Calculated properties

## Gd2SiO5 (No. 14), at 300 K
DFT-r2SCAN results
upper cut-off frequency enclosing 50% of the integrated spectral thermal conductivity κ(ω): 51 cm-1
upper cut-off frequency enclosing 90% of the integrated spectral thermal conductivity κ(ω): 288 cm-1

## Mg3Al2Se6 (No. 146), at 300 K
r2SCAN+rVV10 results
upper cut-off frequency enclosing 50% of the integrated spectral thermal conductivity κ(ω): 34 cm-1
upper cut-off frequency enclosing 90% of the integrated spectral thermal conductivity κ(ω): 102 cm-1

## Li2CuO2 (Immm), at 600 K
DFT-r2SCAN results
upper cut-off frequency enclosing 50% of the integrated spectral thermal conductivity κ(ω): 109 cm-1
upper cut-off frequency enclosing 90% of the integrated spectral thermal conductivity κ(ω): 289 cm-1

## MnZrF6 (No. 148), at 300 K
r2SCAN+U results
upper cut-off frequency enclosing 50% of the integrated spectral thermal conductivity κ(ω): 66 cm-1
upper cut-off frequency enclosing 90% of the integrated spectral thermal conductivity κ(ω): 253 cm-1

## Ba2GeP2 (No. 14), at 300 K
r2SCAN+rVV10 results
upper cut-off frequency enclosing 50% of the integrated spectral thermal conductivity κ(ω): 37 cm-1
upper cut-off frequency enclosing 90% of the integrated spectral thermal conductivity κ(ω): 75 cm-1

## fluorite ThO2, at 600 K
DFT-r2SCAN results
upper cut-off frequency enclosing 50% of the integrated spectral thermal conductivity κ(ω): 101 cm-1
upper cut-off frequency enclosing 90% of the integrated spectral thermal conductivity κ(ω): 346 cm-1

## Ag2AlCr2S6 (No. 12), at 300 K
DFT-r2SCAN results
upper cut-off frequency enclosing 50% of the integrated spectral thermal conductivity κ(ω): 69 cm-1
upper cut-off frequency enclosing 90% of the integrated spectral thermal conductivity κ(ω): 160 cm-1

## Ba2Bi2O2Te3 (No. 12), at 300 K
r2SCAN+rVV10 results
upper cut-off frequency enclosing 50% of the integrated spectral thermal conductivity κ(ω): 38 cm-1
upper cut-off frequency enclosing 90% of the integrated spectral thermal conductivity κ(ω): 266 cm-1